Simulation summary

Calculations on a sheet of Li2HfCl6 in R-3 (3 layers) with HISS yield an E_vac − E_CBM of 3.29 eV.
With GGA-PBEsol, we obtain for Sn₃PbSe₂Te₂ in Fmm2, no. 42 a mean atomic volume of 29.8 A^3/atom.
With SOGGA, we obtain for Pt_{Al} in wurtzite AlN in P6₃mc, no. 186 (1 in 36) a total spin moment per cell of 3 μ_B and a maximum site-projected spin moment of 1.307 μ_B.
With r²SCAN, we obtain for Ge_{I} in KIO₂F₂ in Pca2₁, no. 29 (1 in 4) a total spin moment per cell of 1 μ_B and a maximum site-projected spin moment of 0.315 μ_B.
With DFT-LDA, we obtain for a (001)-oriented surface of LaCoGe₂ in Cmcm, no. 63 (6.3 Å film) (remark: doubtful: it includes the strain energy of another functional's geometry) a γ_surf of 1.43 J/m².
Calculations on the (101) surface of Ca2LaAu2 in P4/mbm (7.6 Å film) with GGA-PBEsol yield a DOS within ~0.2 eV of EF of 0.928 states/eV per atom.
With r²SCAN, we obtain for Be substituting for Bi in rhombohedral BiFeO3 in R3c (1 in 8) a unit cell dimension a of 5.528 Å, a length of lattice vector c of 13.95 Å, a mean distance between the dopant and its 6 nearest neighbours of 2.178 Å and a change in cell volume per atom of -1.181 %.
With GGA-PBEsol, we obtain for Au_{Zn} in AgZn₂InTe₄ in I4̄2m, no. 121 (1 in 8) a ΔE_sub of 1.10 eV.
Calculations on a (110)-oriented surface of Mg₃RhCu₂ in P4/mmm, no. 123 (11.1 Å film) with GGA-PBEsol yield a γ_surf of 1.35 J/m².
With r2SCAN+SOC, we obtain for TaW₂Mo in Imm2, no. 44 a mean atomic volume of 16.3 A^3/atom.
With HSE, we obtain for neutral V_{Sr} (site 1 of 2) in Sr₃HfAl₂O₉ in P3̄m1, no. 164 (45-atom cell, from the pure elements) (remark: doubtful: it includes the strain energy of another functional's geometry) a formation enthalpy of 10.78 eV.
With r²SCAN, we obtain for a (110)-oriented surface of RuNbO₄ in I4₁md, no. 109 (9.6 Å film) a magnetic moment of 0.17 μB/atom.
Calculations on the (100) surface of LaGa3Al in I4mm (9.0 Å film) with DFT-LDA yield a DOS within ~0.2 eV of EF of 0.314 states/eV per atom.
With r²SCAN, we obtain for ordered CdS₀.₂Se₀.₆Te₀.₂ in R3m, no. 160 a hole effective mass mh* harmonically averaged over directions of 0.280 m_0.
Calculations on the (010) surface of CoPTe in P21/c (11.5 Å film) with DFT-LDA yield a workfunction of 4.99 eV.
With HSE, we obtain for a (100)-oriented surface of CsHO in Pnma, no. 62 (6.6 Å film) an E_vac − E_CBM of 0.69 eV.